crystal, space group, case, functional, remark, result
OH-terminated amorphous SiO2 (4.1 OH nm⁻²), -, "N atom (in a molecule with no bond to the surface; bonded to 2 C and Mo; one of 4 alike) of intact adsorbed Mo(NMe2)4, 0.69 nm⁻² coverage", PBEsol ΔSCF on r2SCAN+rVV10 geometries, "not checked against measurements; one small patch, and a learned potential made the glass; the surface is metastable, as it has a lower form; at best metastable, as a reacted form is lower", core-level N 1s binding-energy shift (relative to N bonded to 2 C and Mo in gaseous Mo(NMe2)4) 0.55 eV
amorphous indium zinc oxide with an atomic In:Zn ratio of 1:1, -, "O atom (bonded to 1 In and 2 Zn; 3.06 Å from the defect) at an O vacancy holding one H (charge -1; as H on metal; the missing O was bonded to 1 In and 3 Zn; nearest metals Zn at 1.8 Å, Zn at 2.1 Å, In at 2.2 Å, Zn at 2.4 Å and Zn at 3.3 Å)", LAK on r2SCAN geometries, "such values missed their lab check; a learned potential made the glass; it may ionize in a larger cell; metals trap two of the electrons, and in HSE06 such forms are almost never as stable as charge +1", quadrupole coupling C_Q of ¹⁷O 4.40 MHz
β-Si3N4, "P63/m, no. 176", "substitutional zinc on the silicon site, total magnetic moment 2 μB for q = 0 and 1 μB for q = -1", r2SCAN, this method missed its lab check, transition level above valence band (0/-1) 0.34 eV; transition level below conduction band (0/-1) 4.64 eV
amorphous InGaZnO4 generated with a cooling rate of 270 K/ps, -, "Zn atom (bonded to 4 O; 4.00 Å from the defect) at interstitial H (charge -1; as H on metal; nearest metals Ga at 1.6 Å, Zn at 2.3 Å, Zn at 2.5 Å, In at 3.1 Å and Ga at 3.1 Å)", HSE06 on r2SCAN geometries, such values missed their lab check; a learned potential made the glass; usually not the lowest form at this charge, quadrupole coupling C_Q of ⁶⁷Zn -20.1 MHz
the reaction C2H5* → C2H4* + H* on Ni/Si-terminated NiSi(111), -, -, rev-vdW-DF2, -, C-H distance in the transition state (breaking bond) 1.76 Å; magnitude of the transition state's imaginary frequency (rigid slab) 679 cm-1; net Bader charge on the adsorbate in the transition state -0.90 e; zero-point correction to the forward barrier -0.15 eV
amorphous indium gallium oxide with an atomic In:Ga ratio of 1:2, -, "In atom (bonded to 6 O at 2.09 to 2.49 Å), defect-free quenched configuration #1", r2SCAN, "such values missed their lab check, which had only other elements; a learned potential made the glass", quadrupole coupling C_Q of ¹¹⁵In -283 MHz; field-gradient asymmetry η 0.51
hydroxylated m-HfO2(-111) with terminal and bridging OH coverages of 2.3 and 2.3 nm⁻², -, "C atom (bonded to H and 2 C; one of 5 alike) of intact adsorbed SiPh(OMe)3, 0.76 nm⁻² coverage", r2SCAN on r2SCAN+rVV10 geometries, -, "Bader charge of C (ground state) -0.09 e; Bader charge of C (with the core hole, counting its charge) -1.24 e; adsorbate's gain of Bader electrons with the core hole (which overstates the charge transfer) 0.10; range of the initial-state C 1s shifts over the like atoms (highest less lowest) 0.17 eV"
elementary step SiH2F2* + * → SiHF2* + H* on Mo3Si(110) with Si termination, -, -, rev-vdW-DF2, not checked against measurements, reaction energy (each species adsorbed separately) 0.36 eV
Si(001)-(2×1):H with non-rebonded SB steps, -, "reaction Cl(g) + H* → HCl(g) (abstraction by a radical) at a surface Si atom at a step's edge, 4.73 nm² simulation cell", r2SCAN+rVV10, other bonds change too, zero-point correction to the transition-state energy (relative to the separated reactants) -0.06 eV; zero-point correction to the reaction energy (from the separated reactants to the separated products) -0.03 eV
layer of CH adsorbed on the nitrogen-terminated (10-11) face of epsilon-TaN, -, periodic surface cell of 1.12 square nanometres, optB88-vdW//rev-vdW-DF2, not checked against measurements; the surface itself rearranges, "mean formation energy per adsorbate (11.6 per nm², against CH4(g) and H2(g)) 1.89 eV"
dipolar dissociation (DD) channel e⁻ + NiOBr → O⁻ + [NiBr]⁺ + e⁻ (gas phase), -, -, B2GP-PLYP-D3(BJ)//ωB97X-D3(BJ), not checked against measurements; a ground state's spin is unsure, thermochemical threshold energy at 0 K 10.68 eV
MoP, P-6m2, "free-standing 1.78 nm thick (11-20) film, 11 atomic layers, 300 K, current along [0001], by projection on atomic spheres", r2SCAN, "magnetic here, unlike the bulk, perhaps spuriously; functionals differ widely on its moments", "share of the ballistic conductance (layer 1 from the top, Mo/P) 12.0 %; share of the ballistic conductance (layer 2 from the top, Mo/P) 8.8 %; share of the ballistic conductance (layer 3 from the top, Mo/P) 7.5 %; share of the ballistic conductance (layer 4 from the top, Mo/P) 9.4 %; share of the ballistic conductance (layer 5 from the top, Mo/P) 8.7 %; share of the ballistic conductance (layer 6 from the top, Mo/P) 7.2 %"
wz-AlN with a cation-site Er concentration of 8.33%, -, "cell and ions relaxed to zero stress, one Al44Er4N48 SQS cell, single ferroelectric domain", r2SCAN, not checked against measurements, elastic constant C11 361 GPa; elastic constant C12 138 GPa; elastic constant C13 114 GPa; elastic constant C33 330 GPa; elastic constant C44 111 GPa
ordered Hf0.5Zr0.5O2, "Pc, no. 7", "substitutional platinum on the hafnium site, total magnetic moment 0 μB for q = 0 and 1 μB for q = -1", HSE06, "the host also self-traps holes; such barriers missed their lab check, and real ones can be far lower", classical capture barrier from the configuration-coordinate curves (hole capture at charge -1) 0.64 eV; Marcus capture barrier (hole capture at charge -1) 0.21 eV
adsorbate-free W(110) surface, -, "ordered monolayer of the carboxylic acid C9H18O2 (R-COOH → RCOO* + ½ H2, R = octyl), coverage 4.04 molecules nm⁻², 2 per surface cell", optB88-vdW on rev-vdW-DF2 geometries, not checked against measurements; noisy by about 0.05 eV, work function of the uncoated surface 5.06 eV
aqueous-phase Si–N bond cleavage by H2O in the silicon nitride model cluster Si(NH2)3-NHSiH3, -, "model with 3 extra explicit waters, reacting associatively in pure water", ωB97M-V/SMD//B3LYP-D4, this method missed its lab check; ωB97M-V's Si-N barriers are far below those from measured etch rates, gas-phase electronic part of the Gibbs energy barrier at 25 °C 32.2 kJ/mol; continuum solvation part of the Gibbs energy barrier at 25 °C -2.7 kJ/mol; zero-point part of the Gibbs energy barrier at 25 °C 4.0 kJ/mol; thermal enthalpy part of the Gibbs energy barrier at 25 °C -0.8 kJ/mol; entropic (-TΔS) part of the Gibbs energy barrier at 25 °C 44.3 kJ/mol
V_O–2H complex near the interface of a-HfO2 on a-InGaZn4O7, -, "z = 0.9 Å into amorphous InGaZn4O7, with z = 0 at interface 2", TASK, one site in one model; the glass itself may hold the carrier; the passivant doesn't stay bonded at the defect; a nearby site is lower; a lower state of another sort isn't counted; includes a wider rearrangement of the stack; the same calculation in HSE06 missed its lab check, transition level above valence band of amorphous InGaZn4O7 (+4/+2) 0.27 eV
gas-phase dissociative electron attachment e⁻ + GeH3(SiMe3) → GeH3 + SiMe3⁻, -, -, B2GP-PLYP-D3(BJ)//ωB97X-D3(BJ), not checked against measurements, thermochemical threshold energy at 0 K 2.49 eV
(111) face of silicon whose topmost atoms each carry a single hydrogen atom, -, "surface Si atom (bonded to 2 Si, and to 2 F of the adsorbate; 0.6 Å above the adsorbate-free surface's top heavy atom) beside reacted F2 (split into 2 × F (on Si)), 0.87 nm⁻² coverage", r2SCAN+rVV10, other products may be lower, bond length Si-Si 2.36 Å; shortest bond length Si-F (to the adsorbate) 1.61 Å; longest bond length Si-F (to the adsorbate) 1.62 Å
HfF4(100) with one added HfF4 unit, -, "added Hf atom (originally bonded to 6 F) carrying 2 C2H5 (the surface has 2 F fewer), 1.52 nm² cell", r2SCAN+rVV10, -, Bader charge of the Hf atom 2.52 e; total Bader charge of the ligands -0.90 e; outward displacement of the Hf atom -0.09 Å; length of the Hf atom's shortest bond to the surface 2.06 Å; number of the Hf atom's remaining bonds to the surface 4
W_Ni substitutional defect 0.7 Å beneath the Ni-terminated (100) surface of δ-Ni2Si, -, axes chosen so that b < a < c, RPBE on rescaled rev-vdW-DF2 geometries, the same calculation in rev-vdW-DF2 missed its lab check on pure metals; the clean slab may be magnetic, "substitution energy (W taken from solid W, Ni returned to ferromagnetic solid Ni) 2.24 eV"
the gas-phase dissociation IrI(CO)3 → IrI(CO)2 + CO, -, -, r2SCAN-D4//ωB97X-D3(BJ), not checked against measurements, bond dissociation energy at 0 K 1.69 eV
gas-phase dissociative ionization e⁻ + ZrCl2(NMe2) → ZrCl2⁺ + NMe2 + 2 e⁻, -, -, CCSD(T)//ωB97X-D3(BJ), not checked against measurements, thermochemical threshold energy at 0 K 11.52 eV
gas-phase dissociative ionization e⁻ + (SiMeCl2)2 → CH3SiCl2SiCl2CH2 + H⁺ + 2 e⁻, -, "parent molecule: 1,1,2,2-tetrachloro-1,2-dimethyldisilane", PBE0-D3(BJ)//ωB97X-D3(BJ), not checked against measurements, thermochemical threshold energy at 0 K 17.85 eV